Simulation summary

[r2SCAN+rVV10] Hf2Ti3N5 [R-3m], C substituting for N (next to 6 Hf), 6.67% C: density of states N(E) averaged over approximately E_F ± 0.4 eV = 0.374 states/eV per atom
[PBEsol] NaAlSi [#129], zinc at the aluminum position (Zn_Al), doped at 1 in 8, biaxially strained by +0.75% in the (001) plane: cell length a = 4.133 Å, length of lattice vector c = 7.300 Å, mean dopant-site bond length (CN = 4) = 2.584 Å, change in average atomic volume = 0.387 %
[r2SCAN] NbWAl10 [#149] (remark: doubtful): density of states N(E) averaged over approximately E_F ± 0.4 eV = 0.265 states/eV per atom
[SevenNet-l3i5 (machine-learned potential)] (010) Ga2Al3 surface [#12], 8.8 Å slab: E_surf = 0.5 J/m2
[PBEsol] SiGe [#8]: E_form = 0.0 eV/atom
[WC] Ta3Nb5N8 [#6]: density of states N(E) averaged over approximately E_F ± 0.4 eV = 0.199 states/eV per atom
[r2SCAN] (11-20) Cs2PtC2 surface [#164], 5.8 Å slab: valence band maximum below the vacuum level = 1.0 eV
[PET-MAD-S 1.6 (machine-learned potential)] Ta2AgAl5 [#123], lead at the silver position (Pb_Ag), 1-in-4 replacement: energy of substitution = 0.3 eV
[LDA] InGa4AlP6 [#156], titanium at the gallium position (Ti_Ga) (site 1 of 4), 1-in-12 replacement (remark: doubtful: it includes the strain energy of another functional's geometry): energy of substitution = 0.5 eV
[LDA] In2GaSeS3 [#156]: density of states N(E) averaged over approximately E_F ± 0.4 eV = 0.387 states/eV per atom
[HSE06@PBE] K3SbSe4 [R3c] (remark: doubtful): computed max. energy gap near E_F = 2.342 eV
[PBEsol] (010) ZrGe2 surface [#63], 22.3 Å slab: E_surf = 1.5 J/m2
[PBE] Al3InSbAs3 [#160]: D_calc = 4.247 g/cm^3, mean nearest-neighbor separation = 2.550 Å, cell length a = 8.445 Å, length of lattice vector c = 10.30 Å, mean bond length at the Sb site for 4-fold coordination = 2.675 Å, mean bond length at the As site for 4-fold coordination = 2.554 Å
[MS2] Sn2Si [#74], aluminum at the tin position (Al_Sn) (next to 4 Sn), 1-in-20 replacement (remark: doubtful: it includes the strain energy of another functional's geometry): energy of substitution = 0.1 eV
[HSE06@PBE] Ge2STe [Cm], (010) surface, 8.0 Å film: computed band-gap energy = 1.2 eV
[GLLB-SC] InGaSeTe [#156], 2D sheet, thickness 1 layer: computed E_g (direct) = 0.997 eV
[PBEsol] Sc3Al2N5 [C2/m], Si substituting for N (next to 4 Al and 2 Sc), 1 in 15: total spin magnetic moment of the cell = 0.926 Bohr magnetons, maximum local spin moment = 0.193 Bohr magnetons
[PET-MAD-S 1.6 (machine-learned potential)] (100) Zr2Au surface [#139], 8.3 Å slab: E_surf = 2.0 J/m2
[r2SCAN] WMo [#12], neutral tungsten-on-molybdenum antisite (W_Mo) (next to 4 Mo and 4 W), 24-atom host supercell: density of states N(E) averaged over approximately E_F ± 0.4 eV = 0.510 states/eV per atom
[MACE-MPA-0+D3(BJ) (machine-learned potential)] HfZrGeSiO8 [#82]: elastic stiffness c44 = 77.89 GPa, maximum zone-centre vibrational frequency of the computational cell = 810.7 cm⁻¹, energy of mixing ΔE_mix (reference states: Zr2GeSiO8 and Hf2GeSiO8, both in space group I-4) = 2.021 meV per atom, Poisson's ratio (Voigt–Reuss–Hill average) = 0.316, longitudinal sound velocity v_l (polycrystalline) = 7.227 km s⁻¹, transverse wave speed c_T in a polycrystalline solid = 3.749 km s⁻¹
[PBE] Mn3Fe5 [Im-3m]: density of states N(E) averaged over approximately E_F ± 0.4 eV = 1.221 states/eV per atom, spin polarization near the Fermi level = 51.57 %, maximum local spin moment = 2.047 Bohr magnetons
[PBEsol] (11-20) ilmenite-type MgSnO3 surface [#148], 10.6 Å slab: computed E_g (direct) = 1.394 eV
[PBE+D3(BJ)] MoSSe [#186], 2D sheet, 2-layer (remark: doubtful): valence band maximum below the vacuum level = 4.5 eV
[rigid-ion Morse (force field)] ScZnAlO4 [#160]: elastic stiffness c44 = 78.00 GPa
[MACE-MPA-0 (machine-learned potential)] (11-20) CdPbSTe surface [#160], 8.4 Å slab: E_surf = 0.1 J/m2
[vdW-DF-cx] Ge3Si5 [#156], neutral germanium-site vacancy (V_Ge) (site 1 of 3), 32-atom supercell, Ge-rich conditions (remark: doubtful: it includes the strain energy of another functional's geometry): defect formation enthalpy ΔH_f = 3.0 eV
[revPBE] (100) LaBiOSe2 surface [#129], 8.2 Å slab: computed E_g (direct) = 0.815 eV
[PW91] GaAl2P3 [P1], Ge substituting for Al (site 2 of 4), 1 in 8: computed max. energy gap near E_F = 0.890 eV, computed energy separation between the highest filled and lowest empty states = 0.000 eV
[r2SCAN] NaKCl2 [Cmcm]: E_form = -2.0 eV/atom
[PBE] BN [#187], neutral native nitrogen interstitial (N_i), 48-atom host supercell: total spin magnetic moment of the cell = 1 Bohr magnetons, maximum local spin moment = 0.074 Bohr magnetons
[PBEsol] CdInGaSe4 [#16]: E_form = -0.5 eV/atom
[r2SCAN] CaPbSnHfO6 [#25] (remark: doubtful: it includes the strain energy of another functional's geometry): energy of mixing ΔE_mix (reference states: Pb2SnHfO6 and Ca2SnHfO6, both in space group P4mm) = 0.822 meV per atom